Q: What does DFT-r2SCAN give for the Hf-Mn-Cu compound Hf5Mn4Cu [P4/mmm, no. 123]?
A: The states at the Fermi level per eV per atom of its element (Hf 5d) is 0.71, the states at the Fermi level per eV per atom of its element (Mn 3d) is 0.82 and the states at the Fermi level per eV per atom of its element (Cu 3d) is 0.22.